| compound | symmetry | functional | result |
|---|---|---|---|
| Sc4Ni3Pt2 | C2/m, no. 12 | r²SCAN | unscreened plasma energy of free electrons 3.89 eV; least unscreened plasma energy over polarisations 3.21 eV; lowest plasmon 12.12 eV; sunlight absorbed by an opaque piece 43 %; daylight through a 10 nm film 30 %; width of hyperbolic range 0.00 eV |
| HfAu8Zn2 | C2/m | r²SCAN | interband ε2 (0.5 eV) 65; interband ε2 (0.75 eV) 48; interband ε2 (1 eV) 44; interband ε2 (1.25 eV) 41; interband ε2 (1.5 eV) 37; interband ε2 (2 eV) 26 |
| C8H5NO2 | P-1 | r²SCAN+rVV10 | electrons per atom (filled shells, C 2p) 2.6; band centre from the valence band top (filled shells, C 2p) -5.13 eV; electrons per atom (filled shells, H 1s) 0.6; band centre from the valence band top (filled shells, H 1s) -5.74 eV; electrons per atom (filled shells, O 2p) 4.6; band centre from the valence band top (filled shells, O 2p) -4.03 eV |
| Ba2Mg3AgSn4 | P-4m2, no. 115 | r²SCAN | permittivity at 633 nm (ε1) 6.9; permittivity at 633 nm (ε2) 14 |
| C13H32Br2N2O2 | P1, no. 1 | r²SCAN+rVV10 | mean Bader basin volume (C) 8.4 Å³; mean Bader basin volume (H) 5.5 Å³; mean Bader basin volume (O) 20.2 Å³; mean Bader basin volume (N) 7.2 Å³; mean Bader basin volume (Br) 40.5 Å³ |
| Co2PdBr6 | C2/c, no. 15 | r²SCAN+U+rVV10 | nearest neighbours (Co–Br) 2.42 Å; nearest neighbours (Pd–Br) 2.46 Å |
| Ba2SeICl | P3m1 | r²SCAN+rVV10 | energy above hull 127 meV/atom; cohesive energy 4.38 eV/atom; density 4.38 g/cm³; formation energy with spin-orbit coupling -2.396 eV/atom |
| Pd4Pt3Ag | C2/m, no. 12 | r²SCAN | net moment 0.31 μB/atom |
| K2SnGeBr6 | R3, no. 146 | r²SCAN+rVV10 | distance to the next valence band 1.94 eV |
| Zn6As5 | R-3c, no. 167 | r²SCAN | mean interband ε2 from 800 to 2500 nm 7.4 |
| Ba4Nb4O11 | Cmmm, no. 65 | r²SCAN | net moment 0.00 μB/atom |
| HfMnRuRh | F-43m, no. 216 | r²SCAN | electrons per atom (filled shells, Rh 4d) 8.3; band centre from the Fermi level (filled shells, Rh 4d) -2.88 eV |
| V12Ga3Ge | Pmmm, no. 47 | r²SCAN | electrons per atom (filled shells, V 3d) 4.0; band centre from the Fermi level (filled shells, V 3d) -1.48 eV; electrons per atom (filled shells, Ga 4s) 1.2; band centre from the Fermi level (filled shells, Ga 4s) -7.32 eV; electrons per atom (filled shells, Ga 4p) 2.7; band centre from the Fermi level (filled shells, Ga 4p) -2.86 eV |
| SmNiSi3 | Cmmm, no. 65 | r²SCAN | nearest neighbours (Ni–Si) 2.27 Å; nearest neighbours (Sm–Si) 3.00 Å |
| LaPt3Ge2 | C2/m, no. 12 | r²SCAN | electrons per atom (filled shells, Ge 4s) 1.4; band centre from the Fermi level (filled shells, Ge 4s) -9.42 eV; electrons per atom (filled shells, Ge 4p) 2.8; band centre from the Fermi level (filled shells, Ge 4p) -4.12 eV |
| Nb3SnH2 | Ama2, no. 40 | r²SCAN | states at Fermi level with spin-orbit coupling 0.32 per eV per atom |
| La2CoAgN | P4/mmm, no. 123 | r²SCAN | quadrupole coupling size (Co) 73.0 MHz; highest NQR line (Co) 15.6 MHz; field gradient Vzz (Ag) 2.04 ×10²¹ V/m²; field gradient's asymmetry (Ag) 0.10; field gradient Vzz (N) 0.07 ×10²¹ V/m²; field gradient's asymmetry (N) 0.26 |
| Zr2Ni3Pt3 | Pmmm, no. 47 | r²SCAN | states at the Fermi level per eV per atom of its element (Zr 4d) 0.22; states at the Fermi level per eV per atom of its element (Ni 3d) 0.24; states at the Fermi level per eV per atom of its element (Pt 5d) 0.038 |
| Sr3Ag2 | R-3, no. 148 | r²SCAN | permittivity at 633 nm (ε1) -8.8; permittivity at 633 nm (ε2) 7.3 |
| CsRbB2Br8 | P-3, no. 147 | r²SCAN+rVV10 shifted to the HSE06 gap | onset of direct absorption at 1 per μm 6.20 eV; computed onset above band gap 0.23 eV; onset of direct absorption at 10 per μm 6.32 eV; direct absorption at 589 nm 0.00 per μm; efficiency of an ideal solar cell 0.5 μm thick by direct absorption 0.0 % |
| YScAs2 | P4/mmm, no. 123 | r²SCAN | reflectance (450 nm) 39 %; reflectance (550 nm) 40 %; reflectance (633 nm) 41 %; reflectance (650 nm) 41 % |
| LaPt2In | P6_3/mmc, no. 194 | r²SCAN | computed band gap with spin-orbit coupling 0.00 eV |
| Pb6MoO6(BO3)2 | Cmcm, no. 63 | r²SCAN+rVV10 | bulk modulus 44 GPa |
| Y3SnS2 | P-3m1, no. 164 | r²SCAN | interband ε2 (0.5 eV) 54; interband ε2 (0.75 eV) 35; interband ε2 (1 eV) 30; interband ε2 (1.25 eV) 17; interband ε2 (1.5 eV) 12; interband ε2 (2 eV) 7.0 |